Calculated properties

When oxygen vacancy with incorporated hydrogen near the interface between amorphous SiO$_2$ and the amorphous InGaZnO$_4$ beneath it (distance from interface 1 into the amorphous SiO$_2$: 0.3 Å) is calculated with HISS (remark: one site in one model; shallow levels aren't counted; the passivant doesn't stay bonded at the defect; its depth differs with its charge), the energetically favored charge state with the Fermi level at the top of the valence band of amorphous InGaZnO$_4$ is 3 e and the q(E$_F$ = E$_{CBM}$), a-InGaZnO$_4$ is 1 e.